{"compound": "Cu6P2S", "space_group": "I4/mmm", "method": "r²SCAN, quasi-harmonic to first order", "direction-averaged linear expansion coefficient α_L(300 K) computed with the r2SCAN functional [ppm/K]": 21.2, "r2SCAN-calculated mean Grüneisen constant at 300 K": 2.55, "constant-volume thermal pressure coefficient at 300 K from the r2SCAN functional [MPa/K]": 7.21}
{"compound": "VSbO4", "space_group": "C2/c", "method": "HSE06 hybrid DFT", "calculated lowest direct bandgap [eV]": 2.94}
{"compound": "YSbS", "space_group": "P4/nmm", "method": "r2SCAN meta-GGA", "total magnetic moment per atom [μB per atom]": 0.00}
{"compound": "InSn2Cl5", "space_group": "I4/mcm", "method": "r²SCAN+rVV10 with independent particles and HSE06's gap, at 589 nm", "birefringence at 589 nm (if below the direct band gap)": 0.094, "index of refraction at λ = 589 nm (if hν is below the direct bandgap)": 2.36}
{"compound": "Nb2AlB2", "space_group": "P4/mbm", "method": "r2SCAN meta-GGA", "mean atomic volume [Å3/atom]": 11.9}
{"compound": "ordered Rb0.5Na0.5Se", "space_group": "P63/mmc", "method": "r²SCAN+rVV10", "total magnetic moment per atom [μB per atom]": 0.00}
{"compound": "RbICl2", "space_group": "R-3m", "method": "r²SCAN+rVV10", "electron effective mass m* [m_0]": 1.18}
{"compound": "Rb4LiGaO4", "space_group": "I222", "method": "r2SCAN meta-GGA", "mean atomic volume [Å3/atom]": 18.4}
{"compound": "Mo2TeS3", "space_group": "P3m1", "method": "HSE06 hybrid DFT", "calculated bandgap energy [eV]": 0.57}
{"compound": "Ca3ZnMnO6", "space_group": "R-3c", "method": "r2SCAN meta-GGA", "calculated lowest direct bandgap [eV]": 3.07}
{"compound": "TlBa2TaO6", "space_group": "R-3", "method": "r²SCAN, averaged at 300 K", "avg. m_h* [m_0]": 0.89}
{"compound": "CaSc2S4", "space_group": "Pnma", "method": "r2SCAN meta-GGA", "total magnetic moment per atom [μB per atom]": 0.00}